Calculated properties

Formula; Space group; measured; Method; Result
otavite (CdCO3); R-3c; density 5.026 g/cm³ (hexagonal); r2SCAN meta-GGA; "density 4.98 g/cm³; energy above competing phases -183 meV/atom; cohesive energy 4.92 eV/atom"
orthorhombic Nb₂BC; Cmcm; -; r2SCAN+rVV10; "density 7.56 g/cm³; energy above competing phases 34 meV/atom; cohesive energy 7.64 eV/atom; states at Fermi level 0.34 per eV per atom"
rhombohedral Ba₃Sb₂Te₆; R3̄c; -; r2SCAN meta-GGA; "density 5.05 g/cm³; energy above competing phases 83 meV/atom; cohesive energy 3.39 eV/atom"
hexagonal Ho₂AcO₉H₉; P6₃/m; -; HSE06 hybrid DFT; density 5.95 g/cm³
TaN; P-6m2; "TaN (hexagonal): density 14.34 g/cm³ (X-ray); TaN (hexagonal, P-62m): cohesive energy 7.8 eV per atom (atomization enthalpy at 298 K, thermochemical cycle)"; r2SCAN meta-GGA; "density 14.74 g/cm³; energy above competing phases 28 meV/atom; cohesive energy 7.70 eV/atom; states at Fermi level 0.03 per eV per atom"
hexagonal Al₃MnZr₂; P6₃/mmc; -; r2SCAN meta-GGA; "density 5.03 g/cm³; cohesive energy 4.77 eV/atom; states at Fermi level 0.466 per eV per atom"
monoclinic Mo₃NbO₁₁; P2₁/m; -; r2SCAN+U+rVV10; "density 4.08 g/cm³; energy above competing phases 49 meV/atom"
rhombohedral Ru₂Ba₅O₉I₂; R3m; -; r2SCAN+rVV10; "density 5.40 g/cm³; energy above competing phases 7 meV/atom; cohesive energy 5.26 eV/atom"